An O atom (bonded to 1 In and 2 Ga; 2.39 Å from the defect) at interstitial H (charge -1; as a hydroxyl; nearest metals Ga at 2.6 Å, Ga at 2.6 Å, Ga at 2.7 Å, Ga at 2.8 Å and Ga at 3.0 Å) in amorphous In-Ga oxide (In:Ga = 1:5) was studied in r2SCAN (remark: such values missed their lab check; a learned potential made the glass; metals trap two of the electrons, and in HSE06 such forms are almost never as stable as charge +1; includes a lasting rearrangement of the glass), where its ¹⁷O QCC (C_Q) equals 5.86 MHz and its quadrupolar asymmetry equals 0.66.
Cl on N's site beside Cl on N's site in free-standing monolayer h-BN was studied in HSE06 (remark: such values missed their lab check), where its (+1/0) donor level above the valence band equals -0.08 eV and its absolute (+1/0) transition level (vacuum level = 0) equals -6.65 eV.
Within G0W0@ωB97X-D3(BJ)//ωB97X-D3(BJ), gaseous tBuF (name: tert-butyl fluoride) is found to have an electron binding energy of occupied level 1, numbered downward from the highest with degenerate levels taken together of 11.9 eV, an electron binding energy of occupied level 2, numbered downward from the highest with degenerate levels taken together of 13.5 eV, an electron binding energy of occupied level 3, numbered downward from the highest with degenerate levels taken together of 13.6 eV, an electron binding energy of occupied level 4, numbered downward from the highest with degenerate levels taken together of 14.1 eV, an electron binding energy of occupied level 5, numbered downward from the highest with degenerate levels taken together of 14.7 eV and an electron binding energy of occupied level 6, numbered downward from the highest with degenerate levels taken together of 16.3 eV.
Lead at the magnesium position in MgO in Fm3̄m, #225 (charge state +2, free-carrier scattering neglected, defect concentration 1 × 10²⁰ cm⁻³) was studied in PBEsol (partly with r2SCAN force constants) + T-matrix and Boltzmann transport (remark: the same calculation in r2SCAN missed its lab check on dopants that give free carriers; the defect's scattering is probably a little low), where its phonon thermal conductivity at room temperature with defect-induced force-constant changes but no mass difference equals 45.5 W/(m K).
Within DD-PBE0 on HSE06 geometries, a complex of fluorine at an interstitial site and niobium at the zirconium position in monoclinic ZrO₂ in P2₁/c, #14 (charge -2, spin 1, about C1 symmetry, nucleus: O with 3 Zr at 2.15 to 2.26 Å and 1 Nb at 2.18 Å, 2.18 Å from the atom with the most spin) is found to have a Fermi contact hyperfine coupling a_iso of ¹⁷O of 0.90 MHz, an anisotropic part b of the ¹⁷O hyperfine interaction (A∥ = a_iso + 2b) of 2.08 MHz, a ¹⁷O nuclear quadrupole coupling e²Qq/h of 0.98 MHz and a local spin population from Voronoi analysis of 0.065 electrons.
gaseous AlMe(OMe) (name: methoxo(methyl)aluminium) was studied in G0W0@ωB97X-D3(BJ)//ωB97X-D3(BJ) (remark: not checked against measurements), where its electron binding energy of occupied level 1, numbered downward from the highest with degenerate levels taken together equals 7.6 eV, its electron binding energy of occupied level 2, numbered downward from the highest with degenerate levels taken together equals 10.8 eV, its electron binding energy of occupied level 3, numbered downward from the highest with degenerate levels taken together equals 11.2 eV, its electron binding energy of occupied level 4, numbered downward from the highest with degenerate levels taken together equals 11.2 eV, its electron binding energy of occupied level 5, numbered downward from the highest with degenerate levels taken together equals 11.9 eV and its electron binding energy of occupied level 6, numbered downward from the highest with degenerate levels taken together equals 14.0 eV.
Within r2SCAN on HSE06 geometries, a complex of zirconium at the hafnium position and nitrogen at the oxygen position in ferroelectric orthorhombic HfO₂ (charge 0, spin 1/2, on the O site with 3 Hf at a mean 2.10 Å, about C1 symmetry, nucleus: N with 2 Hf at 2.10 to 2.18 Å and 1 Zr at 2.19 Å, part of the defect and with the most spin) (remark: the electron may be partly the host's own) is found to have a ¹⁴N quadrupole coupling constant e²qQ/h of 5.94 MHz and a local spin population from Voronoi analysis of 0.824 electrons.
Within HSE06, a complex of strontium at the hafnium position and silicon at the hafnium position in HfZrO₄ in Pc, #7 (polar orthorhombic phase, Hf and Zr in alternate (001) planes, charge -1, spin 1/2, about C1 symmetry, nucleus: Zr with 7 O at 2.05 to 2.27 Å, 2.27 Å from the atom with the most spin) (remark: this charge is never the stable one) is found to have an e²qQ/h (⁹¹Zr) of -44.3 MHz, a η_EFG of 0.13, a local spin population from Voronoi analysis of -0.012 electrons, a net s-electron spin within the atom's projector augmented-wave sphere of -0.002 electrons, a Np↑ − Np↓ in the atom's PAW sphere of -0.001 electrons and a Nd↑ − Nd↓ in the atom's PAW sphere of -0.008 electrons.
Within LC-ωPBE-D3(BJ)/SMD//B3LYP-D4, the aqueous cleavage of the Si-Ge bond of Si(GeH3)(OH)2-GeH3 (a cluster model of SiGe) by F⁻ (4 further explicit waters, etchant at 1 mol/L, associative path) (remark: this method missed its lab check; the change with temperature is unreliable; ωB97M-V's barriers for Ge and SiGe are far above those from measured etch rates) is found to have a log10 of the Eyring rate constant per bond (s⁻¹) at 80 °C and 1 M etchant of 4.1.
Within RPBE on rescaled r2SCAN geometries, Ar trapped at a vacancy of Mo in Mo3Si in Pm-3n (remark: not checked against measurements; the small cell strains the interstitial, raising its energy) is found to have a log10 of the vacancy concentration per host atom required to trap 50% of the Ar at 100 °C of -89.6, a log10 of the vacancy concentration per host atom required to trap 50% of the Ar at 400 °C of -49.8 and a log10 of the vacancy concentration per host atom required to trap 50% of the Ar at 800 °C of -31.4.
Within one-shot HSE06 on r2SCAN+rVV10 orbitals and geometries, a vacuum-separated ZrO₂ (1̄11) slab containing 6 cation layers and constructed from the monoclinic structure (space group P21/c) (with 2 H2O taken up on each face, doped with 1 Ge for Zr per 44 Å² cell, dopants in the middle layers) (remark: not checked against measurements; sensitive to the arrangement of H; the k-mesh can miss a band edge) is found to have an E_vac − E_VBM averaged over both surfaces of 7.29 eV, a χ (mean of both faces) of 2.09 eV and a theoretical band gap (counting any surface states) of 5.20 eV.
Within r2SCAN+rVV10 on rev-vdW-DF2 geometries, an ordered monolayer of the phosphonic acid C7H9O3P (R-PO(OH)2 → RPO3H* + ½ H2, R = benzyl) on (0001) face of bare cobalt (remark: this kind of calculation missed its lab check) is found to have a most favourable monolayer density in terms of energy per molecule (of 3.17, 3.81 and 4.76) of 4.76 molecules/nm².